DFT results

- diamond cubic silicon, zinc substitutional (Zn_Si), ground-state configuration in each charge state: HSE06 relaxation volume (charge -2, Fermi level at the valence band top) 2.2 Å³, relaxation volume (charge -2, Fermi level at the conduction band bottom) 7.9 Å³, slope of the formation energy with tensile biaxial strain in the (001) plane (charge -2, Fermi level at the valence band top) -17 meV/%, slope of the formation energy with tensile strain under uniaxial stress along [110] (charge -2, Fermi level at the valence band top) -8 meV/%
- rhombohedral LaAlO3 in R-3c, interstitial B, in the lowest form on its migration path: HSE06 (remark: rough, as the host's stress is far from linear; a rival form or path lies close; depends on the cell's size; not checked against measurements) relaxation volume (charge +3, Fermi level at the valence band top) 15.8 Å³, relaxation volume (charge +3, Fermi level at the conduction band bottom) 11.4 Å³
- zinc-blende Si0.5Ge0.5, tin atom occupying a germanium lattice site (Sn_Ge), chemically ordered alloy, most stable configuration at every charge state: HSE06 (remark: the same atoms are lower as another defect; not checked against measurements) relaxation volume (charge 0) 10.5 Å³, slope of the formation energy with tensile biaxial strain in the (001) plane (charge 0) -72 meV/%, slope of the formation energy with tensile strain under uniaxial stress along [110] (charge 0) -35 meV/%
- wurtzite aluminum nitride, boron–germanium defect pair (B_Al–Ge_Al), ground-state configuration in each charge state: HSE06 (remark: not checked against measurements) relaxation volume (charge -1, Fermi level at the valence band top) 3.3 Å³, relaxation volume (charge -1, Fermi level at the conduction band bottom) -3.7 Å³, slope of the formation energy with tensile biaxial strain in the (001) plane (charge -1, Fermi level at the valence band top) -137 meV/%, slope of the formation energy with tensile strain under uniaxial stress along [100] (charge -1, Fermi level at the valence band top, minimum over orientations) -111 meV/%, slope of the formation energy with tensile strain under uniaxial stress along [100] (charge -1, Fermi level at the valence band top, maximum over orientations) 77 meV/%
- ZB gallium arsenide, boron–oxygen defect pair (B_Ga–O_As), ground-state configuration in each charge state: DD-r²SCAN relaxation volume (charge +1, Fermi level at the valence band top) -6.6 Å³, relaxation volume (charge +1, Fermi level at the conduction band bottom) 11.6 Å³, slope of the formation energy with tensile biaxial strain in the (001) plane (charge +1, Fermi level at the valence band top, minimum over orientations) -4 meV/%, slope of the formation energy with tensile biaxial strain in the (001) plane (charge +1, Fermi level at the valence band top, maximum over orientations) 113 meV/%, slope of the formation energy with tensile strain under uniaxial stress along [110] (charge +1, Fermi level at the valence band top, minimum over orientations) -22 meV/%, slope of the formation energy with tensile strain under uniaxial stress along [110] (charge +1, Fermi level at the valence band top, maximum over orientations) 66 meV/%
- fcc platinum, manganese substitutional (Mn_Pt): PBEsol (remark: this method missed its lab check) relaxation volume -1.9 Å³, slope of the formation energy with tensile biaxial strain in the (111) plane 27 meV/%, slope of the formation energy with tensile strain under uniaxial stress along [100] 6 meV/%
- OsAl in Pm-3m, carbon interstitial (C_i), C at its preferred site, with 2 Al and 4 Os in its coordination shell: r2SCAN (remark: rough, from a coarse k-mesh) relaxation volume 7.7 Å³
- c-boron nitride, carbon–vacancy defect pair (C_B–Va_B), ground-state configuration in each charge state: HSE06 (remark: not checked against measurements) relaxation volume (charge 0) -0.3 Å³, slope of the formation energy with tensile biaxial strain in the (001) plane (charge 0, minimum over orientations) -18 meV/%, slope of the formation energy with tensile biaxial strain in the (001) plane (charge 0, maximum over orientations) 25 meV/%, slope of the formation energy with tensile strain under uniaxial stress along [110] (charge 0, minimum over orientations) -50 meV/%, slope of the formation energy with tensile strain under uniaxial stress along [110] (charge 0, maximum over orientations) 42 meV/%
- bixbyite indium(III) oxide, beryllium–vacancy defect pair (Be_In–Va_In), in the lowest-energy configuration along its migration path: r2SCAN (remark: the pair may not be bound; a rival form or path lies close; an unsure charge correction; not checked against measurements) relaxation volume (charge -4, Fermi level at the valence band top) 4.8 Å³, relaxation volume (charge -4, Fermi level at the conduction band bottom) -16.8 Å³
- monoclinic ZrO2 in P21/c, C on O's site next to F on O's site, in its lowest form at each charge: HSE06 (remark: not checked against measurements) relaxation volume (charge -1, Fermi level at the valence band top) 6.4 Å³, relaxation volume (charge -1, Fermi level at the conduction band bottom) 7.0 Å³, slope of the formation energy with tensile biaxial strain in the (001) plane (charge -1, Fermi level at the valence band top) -139 meV/%, slope of the formation energy with tensile strain under uniaxial stress along [100] (charge -1, Fermi level at the valence band top) -92 meV/%
- rock-salt ZrN in Fm-3m, Si on N's site: r2SCAN (remark: not checked against measurements) relaxation volume 14.1 Å³, slope of the formation energy with tensile biaxial strain in the (001) plane -364 meV/%, slope of the formation energy with tensile strain under uniaxial stress along [100] -150 meV/%
- HfN in Fm-3m, interstitial F, most stable site, F next to 4 Hf and 4 N: r2SCAN (remark: rough, from a coarse k-mesh) relaxation volume 11.0 Å³
- beta-gallium(III) oxide, interstitial oxygen (O_i), ground-state configuration in each charge state: HSE06 (remark: not checked against measurements) relaxation volume (charge +1, Fermi level at the valence band top) 9.4 Å³, relaxation volume (charge +1, Fermi level at the conduction band bottom) 16.8 Å³
- alpha-aluminum oxide in R-3c, mercury atom occupying an aluminum lattice site (Hg_Al), ground-state configuration in each charge state: r2SCAN (remark: not checked against measurements) relaxation volume (charge +1, Fermi level at the valence band top) 12.3 Å³, relaxation volume (charge +1, Fermi level at the conduction band bottom) 20.3 Å³
- 4H-silicon carbide, boron–phosphorus defect pair (B_Si–P_Si), ground-state configuration in each charge state: DD-r²SCAN (remark: not checked against measurements) relaxation volume (charge 0) -8.8 Å³, slope of the formation energy with tensile biaxial strain in the (001) plane (charge 0) 242 meV/%, slope of the formation energy with tensile strain under uniaxial stress along [100] (charge 0, minimum over orientations) 95 meV/%, slope of the formation energy with tensile strain under uniaxial stress along [100] (charge 0, maximum over orientations) 98 meV/%
- face-centered cubic rhodium metal, zinc–vacancy defect pair (Zn_Rh–Va_Rh), in the lowest-energy configuration along its migration path: PBEsol (remark: a rival form or path lies close; this method missed its lab check) relaxation volume -4.6 Å³